First-principles data

At the r2SCAN+D3(BJ)-ATM level, the (110) surface plane of Sc3RhGa2 in P4/mmm, tetragonal (4.6 Å thick film) shows a vacuum work function of 3.83 eV.

According to r²SCAN, the (11-20) surface plane of Ti2InN MAX phase (7.6 Å thick film) has a vacuum work function of 3.52 eV.

At the HISS level, the (001) surface of ScZrGe in P4/nmm (22.5 Å film) shows a vacuum work function of 3.11 eV.

At the r2SCAN+D3(BJ)-ATM level, the (110) surface plane of Ti4CuGa5 in P4/m, tetragonal (13.1 Å thick film) shows a vacuum work function of 3.61 eV.

At the HSE06 level, the (010) surface of Pd4Cu3In2 in C2/m (6.0 Å film) shows a vacuum work function of 4.57 eV.

At the N12 level, the (100) surface of CaRuCuSi2 in I-4m2 (9.9 Å film) shows a vacuum work function of 3.70 eV.

At the HSE06 level, a film, in (001) orientation, of Pd8Al (t ≈ 8 Å, outermost Al atoms replaced with Ga) shows a vacuum work function of 5.01 eV.

According to HSE06, the (11-20) surface plane of ZrTi2VN4 in R-3m, rhombohedral (6.0 Å thick film) has a vacuum work function of 2.94 eV.